Computed values

Task: estimate the r2SCAN+rVV10 result for LaAgInGa (space group F-43m, No. 216).
Answer: volume 22.8 Å³ per atom